[HSEsol] MgCN2 (R-3m): theoretical largest Eg near the Fermi energy = 5.094 eV, theoretical gap between the highest occupied and lowest unoccupied levels = 5.094 eV
[r2SCAN] Al4InN8Sc3 (Pm), substitutional O impurity at the N site (site 3 of 8), 12.5% O doping: lattice constant a = 7.878 Å, b-axis length = 3.261 Å, unit-cell edge length c = 7.865 Å, ⟨d⟩ from the doped site to its 4 NNs = 2.096 Å, ΔV_atom/V_atom = 1.112 %
[r2SCAN+rVV10] Cl6Cs2CuMn(100) slab (I4/mmm), 10.8 Å thick film: E_vac − E_VBM = 5.8 eV
[rVV10] Ga3In3S2Se4 (P3m1), neutral antisite In on the Ga sublattice (site 1 of 3), 36-atom simulation cell: theoretical gap between the highest occupied and lowest unoccupied levels = 0.153 eV
[r2SCAN+D3(BJ)] CaO8TeZr2 (Cmmm), substitutional P impurity at the O site (next to 1 Ca, 1 Te and 1 Zr), 1 out of 16: total spin moment per cell = 1 Bohr magnetons, maximum local spin moment = 0.196 Bohr magnetons
[r2SCAN] AlGaSSe2 (Cc): lattice constant a = 6.608 Å, b-axis length = 11.61 Å, unit-cell edge length c = 6.658 Å, ρ = 3.935 g/cc, mean NN distance = 2.289 Å, β (conventional cell) = 108.7 degrees
[MACE-MPA-0+D3(BJ) (machine-learned potential)] CdHg3S2Te2(11-20) slab (R3m), 10.9 Å thick film: surface energy σ = 0.2 J/m²
[PET-MAD-S 1.6+D3(BJ) (machine-learned potential)] GaVO4 (C2/m), (001) surface, 18.6 Å film: surface energy σ = 0.6 J/m²
[HSE06] KIrS2 (P-3m1), (11-20) surface, 14.7 Å film: surface energy σ = 0.9 J/m²
[PBEsol] Au2Ga2Zn(0001) slab (P-3m1), 15.8 Å thick film: surface energy σ = 0.7 J/m²
[SevenNet-0 (machine-learned potential)] ordered Zr0.75Ti0.25O2 (I-42m), neutral O vacancy defect (3-fold site), 24-site supercell, all Δμ = 0 relative to the elemental phases: formation energy = 5.8 eV
[PBEsol] Sb2SnSr2 (P4/mbm): volume per atom = 31 Å^3/atom
[AM05] CuHfNi2(100) slab (I4/mmm), 3.8 Å thick film (remark: doubtful: it includes the strain energy of another functional's geometry): surface energy σ = 2.6 J/m²
[r2SCAN+rVV10] CoTeS2 (R-3m): mean density of states in a window of roughly ±0.4 eV centred on EF = 0.392 states/eV per atom
[r2SCAN] GaGe10Si6Sn7 (P1), far configuration (remark: doubtful: the cells may differ in a second way, such as a distortion that only some of them made, so their differences needn't come from the stated change): pair interaction energy (negative = attractive) = 0.176 eV
[rev-vdW-DF2] AlBiS2(11-20) slab (R-3m), 8.7 Å thick film: mean density of states in a window of roughly ±0.2 eV centred on EF = 0.234 states/eV per atom